Simulation summary

Crystal	Symmetry	Functional	Bulk modulus B<sub>0</sub> [GPa]
Pb<sub>2</sub>Mn<sub>5</sub>O<sub>12</sub>	P-1	r²SCAN+U+rVV10	72
NiPdAs<sub>4</sub>	P2<sub>1</sub>/c	r²SCAN+rVV10	129
Sr<sub>2</sub>Zr<sub>3</sub>N<sub>5</sub>	R-3m	DFT (r2SCAN)	178
pyrochlore Y<sub>2</sub>Ge<sub>2</sub>O<sub>7</sub>	Fd-3m	DFT (r2SCAN)	216
La4O4NF	P2/m	DFT (r2SCAN)	107
VMoO<sub>5</sub>	P4/n	r²SCAN+U+rVV10	38
NaWO<sub>3</sub>	R-3c	DFT (r2SCAN)	152
W<sub>8</sub>MnAl	Cmmm	DFT (r2SCAN)	259